DFT results

CrTaO$_4$ (I4$_1$md, tetragonal); r²SCAN; maximum atom-resolved spin moment 2.418 μB
MnNiCl4 (Cmmm); GGA-PBE; maximum atom-resolved spin moment 4.292 μB
MnZn$_4$Se$_5$ (R3m, rhombohedral); r²SCAN; maximum atom-resolved spin moment 4.420 μB
SrCo2As2 (I4/mmm), (101) surface, 3.8 Å film; GGA-PBE; maximum atom-resolved spin moment 0.859 μB